Calculations on Cs2Cu7Se6 (space group C222) with DFT (r2SCAN) yield a formation energy of -0.46 eV/atom.
With r2SCAN+rVV10, we obtain for LiBa2ScSi2 (space group P-4m2) a formation energy of -0.55 eV/atom.
Calculations on Rb2Sr6Pd (space group P-3m1) with r2SCAN+rVV10 yield a formation energy of -0.10 eV/atom.
Calculations on ilmenite-type NaMgCl3 with r2SCAN+rVV10 yield a formation energy of -2.19 eV/atom.